ZrN (Fm-3m), interstitial Sb; RPBE on r2SCAN geometries (remark: not checked against measurements; it pushes an atom of N off its site); solution energy of Sb relative to bulk Sb 11.47 eV
O diffusion into the Al/Co-terminated CoAl(110) surface, most weakly bound O adatom at a coverage of 4.4 atoms/nm² (3 per cell), the rest remaining adsorbed, from its most stable surface site to its most stable subsurface site within 2.15 Å of the surface; RPBE on rescaled rev-vdW-DF2 geometries (remark: not checked against measurements; a lower route may have been missed; the saddle leads to a state with another adatom moved); overall energy barrier without zero-point correction 2.36 eV
surface decomposition of SiFI* to SiF* + I* on the Si termination of Mo5Si3(110); r2SCAN+rVV10//rev-vdW-DF2 (remark: the same calculation in rev-vdW-DF2 missed its lab check); activation energy (Ea) relative to the adsorbed reactant state 0.31 eV
cubic gallium arsenide, tungsten on the gallium site (WGa), charge -1, atom: As with 1 W at 2.43 Å and 3 Ga at 2.46 Å, 2.4 Å from the defect; HSE06 ΔSCF on r2SCAN geometries (remark: such values missed their lab check; one k-point can split like atoms by about 0.3 eV); As 3d core-level shift (CLS) referenced to the ideal bulk crystal -0.59 eV
Ni48Al12O40 with an amorphous structure, melt-quench structure, spins initialised parallel; DFT (PBEsol) (remark: its elements have begun to separate, so it may depend on the cell's size; a learned potential made the glass); minimum Al–Al interatomic distance 2.64 Å; minimum Al–O nearest-neighbour separation 1.70 Å; minimum Al–Ni nearest-neighbour separation 2.45 Å; minimum O–O interatomic distance 2.36 Å; minimum O–Ni nearest-neighbour separation 1.75 Å; minimum Ni–Ni interatomic distance 2.23 Å
hexagonal La2O3 (P-3m1), Hf on La's site next to a vacancy of La, charge -2, on the O site with 4 La at 2.37 to 2.45 Å, atom: Hf with 6 O at 2.05 to 2.26 Å, part of the defect; HSE06 ΔSCF on r2SCAN geometries (remark: such values missed their lab check, which had only other elements; the frozen core may make Hf's shifts 10 to 20% too large); ΔEB(Hf 4f) relative to Hf_La (q = +1) -0.47 eV
the reaction MoCp2Cl2* + H* → MoCpCl2* + CpH* on Mo(110); r2SCAN+rVV10//rev-vdW-DF2 (remark: this method puts whole depositions too far uphill); reaction energy E_rxn, non-interacting separate adsorbates -2.43 eV
amorphous Ga-Zn-O with Ga:Zn = 2:1, Ga atom (bonded to 4 O at 1.84 to 1.86 Å) (the higher in coupling of 2 such), pristine, quenched model 3; r2SCAN with semicore states (remark: such values missed their lab check; a learned potential made the glass); ⁷¹Ga C_Q 8.8 MHz
amorphous SiO2 with 4.1 OH per nm², F atom (bonded to Si of the surface) of adsorbed atomic F, coverage 0.69 per nm²; HSE06 ΔSCF on r2SCAN+rVV10 geometries (remark: not checked against measurements; one small patch, and a learned potential made the glass; the surface is metastable, as it has a lower form; a bond of the surface opens); F 1s core-electron binding energy shift (ΔCEBE) relative to F bound to H in an isolated HF molecule -1.34 eV
amorphous In-Ga oxide (In:Ga = 1:5), Ga atom (bonded to 4 O; 3.05 Å from the defect) at interstitial H (charge -1; as a hydroxyl; nearest metals Ga at 2.4 Å, Ga at 2.5 Å, In at 2.6 Å, Ga at 3.0 Å and Ga at 3.1 Å); DFT (r2SCAN) (remark: not checked against measurements; a learned potential made the glass; metals trap two of the electrons, and in HSE06 such forms are almost never as stable as charge +1; without the cell's charged background, about 0.2 eV higher per unit of positive charge; with the core hole its sign may differ); initial-state gallium 1s core-electron binding energy minus its mean value in the film without defects 0.14 eV; initial-state ΔBE(Ga 1s) vs. the same atom without the defect 0.09 eV
Si on Ga's site with added H near the interface of Si3N4 on the polar faces of GaN, 3.3 Å deep in GaN, interface 1, Ga-face (0001) GaN/Si3N4; DFT (r2SCAN) (remark: one site in one model; the passivant doesn't stay bonded at the defect; not checked against measurements); passivation reaction energy Er (products minus reactants) using H2 molecules as the reference, with the Fermi level halfway between the GaN band edges 0.71 eV
amorphous In-Ga-O with In:Ga = 2:1, In atom (bonded to 5 O and 1 H; to 6 O without the defect; 2.30 Å from the defect) at an O vacancy holding one H (charge +1; as H on metal; the missing O was bonded to 4 In; nearest metals In at 2.0 Å, In at 2.2 Å, In at 2.3 Å, In at 2.6 Å and In at 3.6 Å); DFT (r2SCAN) (remark: such values missed their lab check, which had only other elements; a learned potential made the glass); indium-115 quadrupolar coupling C_Q 157 MHz; quadrupolar asymmetry parameter ηQ 0.86
Zn2SnO4 (P4122), Na on Sn's site, in the growth that favours it most, with chemical potentials relative to the elements of -2.42 eV for Na and -3.41 eV for Sn; r2SCAN with HSE06 band edges (remark: not checked against measurements); defect formation energy at the valence band maximum (q = 0) 4.90 eV; defect formation energy at the valence band maximum (q = -1) 6.53 eV; defect formation energy at the valence band maximum (q = -2) 8.26 eV; defect formation energy E^f for a mid-gap Fermi level 4.89 eV
pristine Cu(111), ordered monolayer of the alcohol C10H5F17O (R-OH → RO* + ½ H2, R = 1H,1H,2H,2H-perfluorodecyl); BEEF-vdW on rev-vdW-DF2 geometries (remark: not checked against measurements; a small difference, which magnifies errors); grafting energy per additional molecule between grafting densities of 2.60 and 3.04 nm⁻² (negative = favourable) -1.5 eV; grafting energy per additional molecule between grafting densities of 3.04 and 3.64 nm⁻² (negative = favourable) -0.7 eV
AlH(CH3) adsorbed on (111)-oriented, Al/Sc-terminated Al3Sc after prior adsorption of 5.2 I atoms per nm², surface cell area 1.16 nm²; RPBE//rev-vdW-DF2 (remark: the same calculation in rev-vdW-DF2 missed its lab check on clean surfaces); formation energy referenced to solid aluminum and CH4 gas 0.56 eV
hydroxylated monoclinic HfO2(-111), with 2.3 terminal OH and 2.3 bridging OH per nm², band of the Hf-F stretch of F bonded to Hf and W (mixed with the antisymmetric W-F stretch of F bonded to Hf and W; skeletal bend at W bonded to five F and two O; the lower in wavenumber of 2 such; one mode per cell) at the reacting site after the step O-H* + WF6 → O-WF5* + HF, 1.3 nm² cell; rev-vdW-DF2 (remark: such values missed their lab check in r2SCAN+rVV10; other bonds also changed, which the equation doesn't show; the product may have lower forms); ν̃_harm 432 1/cm
gaseous WOCl4(AsH3), name: (arsine)tetrachlorooxotungsten; binary-encounter-Bethe (BEB) theory on G0W0 levels//ωB97X-D3(BJ) (remark: not checked against measurements); total EI cross section (100 eV) 23.8 Å²; total EI cross section (200 eV) 18.5 Å²; total EI cross section (500 eV) 10.7 Å²; total EI cross section (1000 eV) 6.41 Å²
rock-salt SrO with 1 Mg for Sr in 16 formula units, stress-free, space group R3m, pseudocubic axes a ≤ b ≤ c, single domain at 0 K and fixed strain; DFT (LDA) (remark: not checked against measurements); ΔD/(ε0 ΔE) along c between E = ±1 MV/cm 17.9; ΔPc at 1 MV/cm (E ∥ c, stiffer sense) 1.47 μC cm⁻²; energy storage density at 1 MV/cm in the stiffer direction along the c axis 0.73 J/cm³; polarization change ΔP from 0 to 1 MV/cm along the softer of the ±c directions 1.53 μC cm⁻²; stored energy density at 1 MV/cm along c (softer field polarity) 0.77 J/cm³
4H-SiC(0001) surface with 1 ML OH (one per outermost Si atom), ordered monolayer of the aminosilane C16H37NSi (O-H* + R-SiMe2(NMe2) → O-SiMe2R* + HNMe2, R = dodecyl); optB88-vdW on rev-vdW-DF2 geometries (remark: not checked against measurements; on the hexagonally stacked one of this polytype's two terraces; a small difference, which magnifies errors); grafting energy per additional molecule between grafting densities of 2.04 and 2.44 nm⁻² (negative = favourable) -0.2 eV
Ge(100)-(2×1), with one H on each dimer atom, etch step Br(g) → Br (on its neighbour Ge), with none of the surface's bonds parted (the first reaction of Br• near the Ge-Ge back bond of (*Ge)GeBr3; once the site has reacted with 2 HBr), 1.28 nm² cell; RPBE//r2SCAN+rVV10 (remark: r2SCAN+rVV10 missed its lab check on barriers; a barrierless path may exist; a lower path may exist; another bond may react more easily; its electronic state is in doubt; semilocal DFT tends to lower or remove radicals' barriers; the etchant has already bound at the start; the saddle may be that of another motion); activation barrier from the start of the path 0.61 eV
amorphous mixed oxide of indium, gallium and zinc in the atomic proportions 2:1:2, O atom (bonded to 3 In and 1 Zn; 3.72 Å from the defect) at an O vacancy holding one H (charge -1; as H on metal; the missing O was bonded to 2 In and 2 Zn; nearest metals In at 2.0 Å, Zn at 2.0 Å, In at 2.1 Å, Zn at 2.3 Å and Ga at 3.4 Å); DFT (r2SCAN) (remark: such values missed their lab check; a learned potential made the glass; it may ionize in a larger cell; metals trap two of the electrons, and in HSE06 such forms are almost never as stable as charge +1); C_Q(¹⁷O) 2.28 MHz; quadrupolar asymmetry parameter ηQ 0.80
4H-SiC:V (P63mc, [V] = 1.3×10²¹ cm⁻³, 2.78% of C sites), neutral dopants in a periodic supercell, hexagonal site with 4 Si neighbours, lattice fixed at the undoped host's r2SCAN values, site symmetry m, without spin-orbit coupling; HSE06 on r2SCAN geometries (remark: not checked against measurements; another form is close in energy, and other methods may prefer it); average energy above EV of the second-lowest minority-spin V d-derived level in the CB 5.13 eV; bottom of the second-lowest minority-spin V d level in the conduction band above the valence band edge 4.93 eV; upper limit of the second-lowest minority-spin vanadium d level inside the conduction band, above the VBM 5.47 eV; filling fraction of the second-lowest V d level in the conduction band for the minority spin 0.0 %; V share of the second-lowest minority-spin V d level in the conduction band 45 %
interstitial hydrogen in amorphous indium aluminum zinc oxide (In:Al:Zn = 3:1:2); HISS (remark: a learned potential made the glass; not checked against measurements; some of its traps are shallow in r2SCAN, and may ionise in a larger cell); σ over samples of E(+1/-1), each charge state at its most stable site 0.10 eV
amorphous mixed oxide of indium, gallium and zinc in the atomic proportions 3:2:1, O atom (bonded to 3 In and 1 Ga; 2.40 Å from the defect) at an O vacancy (charge +2; the missing O was bonded to 2 In, 1 Ga and 1 Zn; nearest metals In at 2.3 Å, In at 2.3 Å, Ga at 2.3 Å, Zn at 2.4 Å and Ga at 3.6 Å); DFT (r2SCAN) (remark: such values missed their lab check; a learned potential made the glass; includes a lasting rearrangement of the glass; the sign means little, as η is near 1); C_Q(¹⁷O) -2.71 MHz; quadrupolar asymmetry parameter ηQ 0.96
substitutional Be on the Mo site in amorphous Mo2C, sample mean, one value per site; RPBE on r2SCAN geometries (remark: not checked against measurements; a learned potential made the glass); E_f of the substitutional defect relative to bulk Be and bulk Mo 0.21 eV
gaseous Cu(nacnac)(N2), name: (N,N'-dimethyl-2,4-pentanediiminato)(dinitrogen)copper; binary-encounter-Bethe (BEB) theory on Hartree-Fock orbitals with an ωB97M-V threshold (remark: not checked against measurements); maximum of the total ionization cross section σ_ion(E) for electron collisions 26.1 Å²; electron energy E_max at peak ionization cross section 86 eV
GaN(0001), with three Cl for every four top Ga atoms, reaction Ga* + Cl* + HCOOH(g) → Ga(HCOO)* + HCl(g) at a top Ga atom (originally bonded to 3 N and 2 Cl), 1.05 nm² cell; ωB97M-V//r2SCAN+rVV10 (remark: not checked against measurements; the polar slab has an unscreened field); reaction energy for uptake of the ligand -0.71 eV
sodium- and aluminum-codoped wurtzite ZnO, with 25% and 25% of cation sites occupied, respectively, zero stress, one Zn24Na12Al12O48 special quasirandom structure (SQS); DFT (LDA) (remark: the same calculation in r2SCAN+rVV10 missed its lab check); high-frequency relative permittivity ε∞ perpendicular to c 3.79; ion-clamped dielectric constant parallel to c 3.86
hydroxylated α-Al2O3(0001) surface with 15.3 bridging OH groups per nm², adsorbed product of the step O-H* + NiCp2 → O-Ni(C5H5)* + CpH, adsorbate coverage of 0.73 per nm²; r2SCAN on r2SCAN+rVV10 geometries (remark: the product may have lower forms); ΔE_vac (adsorbate-covered minus adsorbate-free surface) 0.55 eV
first transition state in the aqueous cleavage of the Si-N bond of Si(CH3)(NH2)2-NHSiH3 (a cluster model of SiCN) by HF with HCl, 3 further explicit waters, etchant at 1 mol/L, its parts already together, associative path; at this point: Si-F forms; B3LYP-D4/C-PCM; distance between the central Si and the leaving N 1.681 Å; absolute value of the imaginary frequency 106 1/cm; forming Si–F bond distance 2.694 Å; ∠(forming bond, bond to LG) 80 °
β-Si3N4(0001) with 6.0 NH2 and 6.0 NH per nm², band of the rock of NH2 bonded to Si (4 modes per cell) at the reacting site after the step Mo(CO)6 → Mo(CO)5* + CO, 1.5 nm² cell; DFT (PBEsol) (remark: such values missed their lab check in r2SCAN+rVV10; the product may have lower forms); intensity-weighted harmonic frequency ΣI_iω_i/ΣI_i 851 1/cm
S on O's site near the interface of amorphous HfO2 on monolayer MoS2, 0.9 Å into the amorphous HfO2 from interface 2, at a site bonded to 3 Hf; r2SCAN+rVV10 (remark: one site in one model; a nearby site is lower; a lower state of another sort isn't counted; includes a wider rearrangement of the stack; not converged with the cell's size; an unsure charge correction; the same calculation in HSE06 missed its lab check); (+6/+2) charge transition level above the VBM of monolayer MoS2 1.03 eV